Simulation summary

compound & symmetry & system & theory & 4-phonon to total scattering rate ratio τ_4ph⁻¹/τ_tot⁻¹ for heat-carrying modes (phonon BTE, r2SCAN+U, 300 K) [%] & Λ_50 (r2SCAN+U phonon BTE, 300 K) [nm] \\
\hline
KLiV2Si4O12 & No. 12 & temperature: 300 & r²SCAN+U & 14.3 & 11.1 \\
Na2V3O7 & P-3 & temperature: 300 & r²SCAN+U & 11.9 & 11.1 \\